DFT results

Calculations on a neutral Si-on-Ga antisite (Si_Ga) in Ca2Ir2GaSi (space group P4mm, No. 99) (24-atom cell) with PBEsol yield a near-Fermi-level density of states (DOS, window half-width ≈ 0.4 eV) of 0.434 states/eV per atom.

Calculations on ZrTi2Fe3 (space group P4/mmm, No. 123) with EAM (force field) yield a lowest zone-center optical phonon frequency (negative if imaginary) of 118.8 1/cm.

Calculations on a neutral Zn-on-Ca antisite in Ca2Cu4ZnGe3 (space group P-4m2) (30-atom cell) with PBEsol yield a near-Fermi-level density of states (DOS, window half-width ≈ 0.4 eV) of 0.386 states/eV per atom.

Calculations on a neutral Al-on-Zr antisite (Al_Zr) in Zr2TiAl3 (space group P6_3/mmc, No. 194) (36-atom cell) with BEEF-vdW yield a near-Fermi-level density of states (DOS, window half-width ≈ 0.4 eV) of 0.888 states/eV per atom.

Calculations on Pt substituting for Ag (4-fold site) in Ag2SiS3 (space group P21/c) (6.25% Pt) with HSE06 yield a theoretical widest gap in the density of states around E_F of 1.401 eV, a theoretical electronic gap between occupied and empty levels of 1.401 eV, a total spin magnetic moment of the cell of 1 μ_B and a highest spin magnetic moment among all atomic sites of 0.470 μ_B.

With HSEsol, we obtain for LiAgMoO4(1 0 0) surface (space group I-4, No. 82) (10.1 Å film) an electron affinity χ of 3.77 eV.

Calculations on TiPd2 (space group I4/mmm, No. 139) with SG4 yield a near-Fermi-level density of states (DOS, window half-width ≈ 0.4 eV) of 0.653 states/eV per atom.

Calculations on rock-salt SnTe(11-20) surface (17.8 Å film) with r2SCAN (remark: doubtful: it includes the strain energy of another functional's geometry) yield a surface energy γ of 0.24 J/m².

With r2SCAN+rVV10, we obtain for Mo2CoB2(1 0 0) surface (space group Immm, No. 71) (7.9 Å film) (remark: doubtful: the cells may differ in a second way, such as a distortion that only some of them made, so their differences needn't come from the stated change) a near-Fermi-level density of states (DOS, window half-width ≈ 0.2 eV) of 0.668 states/eV per atom.

With rVV10, we obtain for Mo2SSe2Te (space group C2/m, No. 12) a compression modulus of 47 GPa.

With OFR2, we obtain for BaSrSnBiO6 (space group F-43m, No. 216) (remark: doubtful: the cell and its end members may not have kept one structure) a mixing enthalpy with respect to Fm-3m Ba2SnBiO6 and Fm-3m Sr2SnBiO6 of 2.000 meV atom⁻¹.

With optB88-vdW, we obtain for a neutral Pd-on-Ta antisite (Pd_Ta) in Ta3Pd (space group Pm-3n, No. 223) (32-atom cell) a near-Fermi-level density of states (DOS, window half-width ≈ 0.4 eV) of 0.916 states/eV per atom.

With HSE06, we obtain for Y2IrSi (space group C2, No. 5) a near-Fermi-level density of states (DOS, window half-width ≈ 0.4 eV) of 0.531 states/eV per atom.

With PBEsol, we obtain for a neutral O interstitial in Mo6MnTe6 (space group C2/m) (26-atom cell, from the pure elements) (remark: not the ground state; doubtful: it includes the strain energy of another functional's geometry) a defect formation energy of -0.32 eV.

With r2SCAN, we obtain for spinel Sn3N4 (space group Fd-3m) an arithmetic mean of the Voigt and Reuss shear moduli of 107.3 GPa, a Hill Young's modulus E_H of 270.3 GPa, a C11 of 282.6 GPa, a C12 of 139.4 GPa, a C44 of 140.8 GPa and a polycrystalline Poisson's ratio ν (Hill average) of 0.259. In experiments on Sn3N4 (Fd-3m), the shear modulus is 64 GPa (γ, spinel, nanoindentation).

With WC, we obtain for CdAl4Sb4S(11-20) surface (space group R3m, No. 160) (4.3 Å film) an electron affinity χ of 3.47 eV.